HSE06 ΔSCF on r²SCAN+rVV10 geometries predicts that a Y atom (in C10H10Y; bonded to 10 C, and to 2 O of the surface) of the adsorbed product of the step O-H* + YCp3 → O-Y(C5H5)2* + CpH on α-cristobalite SiO2(101) slab with single (Q3) silanols at a coverage of 4.9 nm⁻² (surface coverage 0.61 nm⁻²) (remark: its lab check passed, but had no case like this; its calibration, in a metal, may not carry over; the product may have lower forms; less sure for a transition metal in a compound) has an EB(Y 3d5/2) (adsorbate-free surface E_vac = 0, calibrated to one experimental line) of 162.40 eV.
r²SCAN on HSE06 geometries predicts that a complex of a Nb dopant on a Hf site and an Y dopant on a Hf site (Nb_Hf–Y_Hf) in monoclinic hafnium(IV) oxide (charge -1, spin 1/2, about C1 symmetry, nucleus: O with 1 Nb at 2.02 Å and 2 Hf at 2.07 to 2.12 Å, 2.02 Å from the atom with the most spin) has an integrated spin magnetization in the atom's Voronoi volume of 0.032 electrons.